Simulation summary

Calculations on Pt5Cr [Pm, No. 6] ([010] axis strained by +2.4%, remaining dimensions unchanged) with PBEsol+DMFT yield a largest lasting moment of a d shell in the paramagnet of 3.503 μB and a largest instantaneous moment of a d shell of 3.743 μB.

With PBEsol+DMFT, we obtain for PdSiP2 [Ima2] (on the lattice of NiSiP2) a largest lasting moment of a d shell in the paramagnet of 0.035 μB, a largest instantaneous moment of a d shell of 0.822 μB and a mass enhancement of the quasiparticles of 1.021.

Calculations on CoFe3 [Immm, No. 71] (ε_biax = +1.5% in the (010) plane) with PBEsol+DMFT yield a largest lasting moment of a d shell in the paramagnet of 2.195 μB and a largest instantaneous moment of a d shell of 2.566 μB.

Calculations on MoNbF6 [Fm-3m, No. 225] with PBEsol+DMFT yield a largest lasting moment of a d shell in the paramagnet of 2.850 μB and a largest instantaneous moment of a d shell of 2.932 μB.